[GGA-PBEsol] trigonal TlHgInCl6 (P312, #149), neutral In_{i} defect, supercell of 27 atoms: net spin moment of the cell = 1 μB, largest spin moment on one atom = 0.328 μB
[rigid-ion Morse (force field)] Mg2SiGeO6 (Cm) (remark: doubtful: it relaxed to a cell whose proportions differ from the given one's by over 8%): bulk modulus = 138 GPa
[GGA-PBEsol] Ag4Zn (C2/m), (110) surface, 10.2 Å film: work function = 4.2 eV
[r2SCAN+rVV10] rhombohedral Co2PdNi4 (R-3m, #166): magnetic moment = 1.0 μB per atom
[SOGGA] monoclinic BaPdO3 (C2/m, #12), (110) surface, slab thickness = 9.7 Å: electron affinity = 2.2 eV
[GGA-PBEsol] rhombohedral Al2Mo5 (R-3m, #166): volume = 15 Å³ per atom
[r²SCAN] triclinic Na4Li4HfSnO8 (P-1, #2): median energy of the optical transitions = 9.228 eV, energy of mixing from Na2Li2HfO4 and Na2Li2SnO4 in the C2/m structure = 7.814 meV/atom
[r²SCAN] monoclinic K2BaThS4 (P2/m, #10), Nb_{Th} defect, 1 in every 4 substituted: net spin moment of the cell = 1 μB, largest spin moment on one atom = 0.708 μB
[r2SCAN+D3(BJ)] laitakarite (Bi4Se3), Cl_{Se} defect (3-fold site), 1 in every 12 substituted: lattice constant a = 4.312 Å, lattice constant c = 40.15 Å, mean distance from the doped site to its 3 nearest neighbours = 2.940 Å, change in volume per atom = 0.636 %
[SevenNet-l3i5 (machine-learned potential)] trigonal BaV2F6 (P-31m, #162) (remark: not the ground state): elastic constant C44 = 26.75 GPa, Poisson's ratio (Hill average) = 0.356, longitudinal speed of sound in a polycrystal = 4.820 km/s, transverse speed of sound in a polycrystal = 2.279 km/s, elastic Debye temperature = 295.3 K
[HSE06+D3] monoclinic Ca2CdI6 (C2/m, #12), freestanding sheet, 3L: calculated smallest direct gap = 3.680 eV
[LDA] In7GaAsSb7 (Cm), Te substituting for Sb (site 1 of 7), 1 in 21 (remark: doubtful: it includes the strain energy of another functional's geometry): substitution energy = -0.1 eV
[LDA] Pb4STe3 (C2/m), (100) surface, 14.5 Å film: surface energy = 0.5 J/m²
[r²SCAN] tetragonal SrGaAlS4 (P4/nbm, #125), (100) surface, slab thickness = 11.0 Å: surface energy = 0.3 J/m²
[HSE] monoclinic NaO2Br (P21/c, #14), (010) surface, slab thickness = 11.3 Å: mean distance to the nearest neighbour = 1.882 Å, distance between the film's outermost nuclei = 9.661 Å, shortest distance between two atoms = 1.718 Å
[r²SCAN] CrRh3 (Pm-3m), (111) surface, 4.3 Å film (remark: doubtful): density of states within about 0.2 eV of the Fermi level = 1.190 states/eV per atom, spin polarisation near the Fermi level = 48.98 %, largest spin moment on one atom = 3.259 μB